First-principles data

[r²SCAN+rVV10] BaYbMnSe3 in Cmcm: volume = 26.8 Å³/atom
[r²SCAN] Nb14MoRu in No. 65: field gradient Vzz (Mo) = 4.72 ×10²¹ V/m², field gradient's asymmetry (Mo) = 0.78, quadrupole coupling size (Mo) = 2.51 MHz, highest NQR line (Mo) = 0.688 MHz, field gradient Vzz (Ru) = -1.53 ×10²¹ V/m², field gradient's asymmetry (Ru) = 0.25
[r²SCAN+U+rVV10 shifted to the HSE06 gap] FeF2·2H2O in No. 12: onset of direct absorption at 1 per μm = 6.48 eV, calculated onset above band gap = 2.64 eV, onset of direct absorption at 10 per μm = 7.50 eV, direct absorption at 589 nm = 0.00 per μm, efficiency of an ideal solar cell 0.5 μm thick by direct absorption = 0.0 %
[r²SCAN+rVV10 shifted to the HSE06 gap] C14H12Cl2Cu2N6 in No. 15: refractive index at long wavelengths = 1.97, electronic permittivity = 3.88, refractive index at 589 nm = 2.10, birefringence at long wavelengths = 0.522, birefringence at 589 nm = 0.670, onset of direct absorption at 1 per μm = 2.75 eV
[r²SCAN+U] NiBO3 in No. 167: unscreened plasma energy of free electrons = 2.19 eV, sunlight absorbed by an opaque piece = 65 %, daylight through a 10 nm film = 71 %, width of hyperbolic range = 0.00 eV, mean interband ε2 from 800 to 2500 nm = 12
[r²SCAN] Y2NbRuSi2 in P-4m2: largest spin moment within a sphere = 0.16 μB
[r²SCAN shifted to the HSE06 gap] Li5ScO4 in No. 10: refractive index at 589 nm (at 38° from c) = 1.76, refractive index at 589 nm (along b) = 1.78, refractive index at 589 nm (at 39° from a) = 1.81
[r²SCAN+rVV10] Hg2C2S3I4 in P21/c: mean electron effective mass = 2.20 m_e
[r²SCAN] Nb4Co2In5 in No. 10: resistivity times mean free path along worst axis = 57.7 ×10⁻¹⁶ Ω m²
[r²SCAN shifted to the HSE06 gap] K4Nb2Si8O23 in No. 2: onset of direct absorption at 1 per μm = 5.83 eV, calculated onset above band gap = 0.10 eV, onset of direct absorption at 10 per μm = 6.11 eV, direct absorption at 589 nm = 0.00 per μm, efficiency of an ideal solar cell 0.5 μm thick by direct absorption = 0.0 %
[r²SCAN] Mn3Sn in No. 225: plasma frequency = 3.24 eV, rms Fermi velocity = 2.80 ×10⁵ m/s, resistivity times mean free path = 17.7 ×10⁻¹⁶ Ω m², spin polarisation of current = 53 %
[r²SCAN] LaNiRhIn in Pmma: nearest neighbours (Ni–In) = 2.60 Å, nearest neighbours (Ni–Rh) = 2.64 Å, nearest neighbours (La–Ni) = 2.74 Å
[r²SCAN] BaGa2Si2O8 in P21/c: mean Bader charge (Ba) = 1.70 e, mean Bader charge (Ga) = 2.00 e, mean Bader charge (Si) = 3.32 e, mean Bader charge (O) = -1.54 e
[r²SCAN] AgBi6O4(AsO4)4 in No. 2: bulk modulus = 60 GPa
[r²SCAN] Sr2Pd4AuSb3 in No. 115: states at the Fermi level = 0.43 per eV per atom
[r²SCAN] Ba3ZnPu2O9 in No. 164: nearest neighbours (Pu–O) = 2.08 Å, nearest neighbours (Zn–O) = 2.13 Å, nearest neighbours (Ba–O) = 2.93 Å
[r²SCAN+rVV10] KIrP in No. 129: electrons outside the atoms per formula unit = 0.05
[r²SCAN+U] BiMn3O8 in P4332: effective density of valence states at 300 K = 3.2e+20 per cm³, distance to the next valence band of its spin = 0.00 eV, distance to the valence top of the other spin = 0.18 eV
[HSE] AcPuPO2 in No. 63: calculated least direct gap = 0.85 eV
[r²SCAN] LiErO2 in No. 14: elastic constant (C11) = 159 GPa, elastic constant (C12) = 88.9 GPa, elastic constant (C13) = 83.9 GPa, elastic constant (C22) = 230 GPa, elastic constant (C23) = 108 GPa, elastic constant (C33) = 209 GPa
[r²SCAN] Nb2FePt in No. 123: permittivity at 633 nm (ε1) = -2.9, permittivity at 633 nm (ε2) = 25
[r²SCAN+U] CoFeAlO4 in P41: nearest neighbours (Al–O) = 1.79 Å, nearest neighbours (Fe–O) = 2.00 Å, nearest neighbours (Co–O) = 2.07 Å
[r²SCAN+U+rVV10] NaTlWCl6 in No. 163: net magnetic moment = 0.00 μB/atom
[r²SCAN+rVV10] Rb4H2BrCl in No. 10: electron density of states mass = 0.49 m_e, effective density of conduction states at 300 K = 8.7e+18 per cm³, distance to the next conduction band = 0.36 eV, hole mass = 14 m_e, hole density of states mass = 12 m_e, effective density of valence states at 300 K = 9.8e+20 per cm³